Simulation summary

Compound & Symmetry & Functional & Result \\
\hline
orthorhombic Ba4SbAsO & Cmcm, orthorhombic & r2SCAN+rVV10 shifted to the HSE06 gap & long-wavelength index of refraction 2.79; high-frequency dielectric constant 7.79; n at 589 nm 3.30; birefringence Δn at long wavelengths 0.062; refractive-index anisotropy at 589 nm 0.301; photon energy hν at the 1 per micron onset of direct absorption 1.23 eV \\
YBiO2Br2 & P4mm & r2SCAN shifted to the HSE06 gap + spin-orbit coupling & long-wavelength index of refraction 2.28; high-frequency dielectric constant 5.18; n at 589 nm 2.38; birefringence Δn at long wavelengths 0.147; refractive-index anisotropy at 589 nm 0.171; Abbe value 16 \\
double perovskite Ba2LuSbO6 & - & r2SCAN shifted to the HSE06 gap & long-wavelength index of refraction 1.95; high-frequency dielectric constant 3.80; n at 589 nm 1.98; Abbe value 46; photon energy hν at the 1 per micron onset of direct absorption 5.65 eV; calculated absorption onset relative to the band gap 0.24 eV \\
orthorhombic Cu2VO4(OH) & P212121, orthorhombic & r2SCAN shifted to the HSE06 gap & long-wavelength index of refraction 2.09; high-frequency dielectric constant 4.37; n at 589 nm 2.17; birefringence Δn at long wavelengths 0.132; refractive-index anisotropy at 589 nm 0.146; Abbe value 19 \\